DFT results

C49-TiSi₂(021)/Si(110):Se_Si, interface site, 1.19 x 10^14 cm^-2; r²SCAN (remark: another sort of site lies lower; the contact is strongly strained; an idealized interface; this method failed its lab check); segregation energy (from the interior of Si) -2.16 eV; segregation energy (from the interior of C49-TiSi2) -1.48 eV; partition energy (inside C49-TiSi2 less inside Si) -0.68 eV
NiSi(010)/Si(001) junction with Ti replacing Ni at the interface, 1.69 x 10^14 cm^-2; HSE06 (remark: another sort of site lies lower; an idealized interface; the same calculation in r2SCAN failed its lab check); segregation energy (from the interior of NiSi) -1.09 eV; shift of the electron barrier (doped less clean) 0.03 eV
C49-TiSi₂(021)/Si(110):P_Si, interface site, 0.6 x 10^14 cm^-2; r²SCAN (remark: the contact is strongly strained; the reference site may not be converged; an idealized interface; this method failed its lab check); segregation energy (from the interior of Si) -1.12 eV; segregation energy (from the interior of C49-TiSi2) -0.61 eV
Sc in place of Ni at the interface of NiSi(101) on Si(111), 0.97×10¹⁴ per cm²; r²SCAN (remark: another sort of site lies lower; an idealized interface; this method failed its lab check); segregation energy (from the interior of NiSi) -2.52 eV; shift of the electron barrier (doped less clean) -0.03 eV